1. Gd2Ni2O5 [Cc]: r2SCAN+U magnetization 0.00 T, energy of the lowest non-ferromagnetic order relative to the ferromagnetic state -22 meV per magnetic atom